According to optB86b-vdW, orthorhombic SnO (tin oxide) (#29) has a net magnetization of 0.00 μB/atom.